Computed values

We ran PET-OMat-S (machine-learned potential) on Y2GaC in R-3m, rhombohedral (remark: without LO-TO splitting) and found that its highest phonon wavenumber at q = 0 (without LO–TO splitting) is 402 cm-1.
We ran HSE06 on GaAlNP in P3m1, trigonal (on the lattice of GaAlNAs) and found that its lowest zone-centre optic mode frequency (negative when imaginary) is 79.56 cm-1.
We ran r2SCAN+D3(BJ) on Ca2Hf3O8 in C2/m (remark: doubtful) and found that its hole eff. mass (directional harmonic avg.) is 1.950 m_0.
When TaF4 in I4/mmm is calculated with rVV10 (remark: without LO-TO splitting), the highest phonon wavenumber at q = 0 (without LO–TO splitting) is 582 cm-1.
When BaPt3Cu2 in P6/mmm, hexagonal is calculated with HSE06, the lowest zone-centre optic mode frequency (negative when imaginary) is 65.04 cm-1.
We ran LDA on SiGe4C in P3m1 (+2.25% uniaxial strain along [1-100]) and found that its mean atomic volume is 18.1 Å3/atom.
We ran HSE12 on Cu2AgAl3 in P4/mmm, tetragonal and found that its computed band gap is 0.00 eV.
When MoPt2Au in P4/mmm, tetragonal is calculated with HSE06, the computed band gap is 0.00 eV.
We ran r2SCAN on MgZn3Se2Te2 in P3m1, trigonal (at 8 GPa) and found that its lowest zone-centre optic mode frequency (negative when imaginary) is 14.00 cm-1.
We ran r2SCAN+rVV10+SOC on PtTeCl2 in P2_1/m, monoclinic and found that its mean atomic volume is 25.2 Å3/atom.
When MgPb2Sn2Te5 in Imm2, orthorhombic is calculated with MACE-MPA-0 (machine-learned potential), the lowest zone-centre optic mode frequency (negative when imaginary) is -63.78 cm-1.
When Be2ScWS3O3 in P1 is calculated with vdW-DF-cx (remark: doubtful: it includes the strain energy of another functional's geometry), the formation enthalpy is -1.76 eV atom⁻¹.
We ran PET-OMat-S (machine-learned potential) on MgPb2SnS4 in P2/m, monoclinic (remark: without LO-TO splitting) and found that its highest phonon wavenumber at q = 0 (without LO–TO splitting) is 241 cm-1.
When Ca3Y2LuRh6 in Cmmm, orthorhombic is calculated with PBEsol, the mean density of states in a window of roughly ±0.4 eV centred on E_F is 0.394 states/eV per atom, the Hill-averaged shear modulus G_H is 40.50 GPa, the Young's modulus E in the Hill approximation is 106.2 GPa, the maximum phonon frequency at Γ (simulation cell) is 246.9 cm-1, the alloy formation enthalpy from the P4/mmm parent compounds CaYRh2 and CaLuRh2 is 1.194 meV/atom and the polycrystalline Poisson's ratio ν (Hill average) is 0.311.
We ran PET-OMat-S (machine-learned potential) on Ta5Co in P4/mmm, tetragonal and found that its maximum phonon frequency at Γ (simulation cell) is 186.3 cm-1.
When Ti8Pb3Ge in Imm2, orthorhombic is calculated with MACE-MPA-0 (machine-learned potential), the Hill-averaged shear modulus G_H is 47.97 GPa, the Young's modulus E in the Hill approximation is 127.5 GPa, the maximum phonon frequency at Γ (simulation cell) is 255.8 cm-1, the alloy formation enthalpy from the P63/mmc parent compounds Ti2Ge and Ti2Pb is 2.832 meV/atom, the polycrystalline Poisson's ratio ν (Hill average) is 0.329 and the polycrystalline longitudinal sound velocity is 4.805 km/s.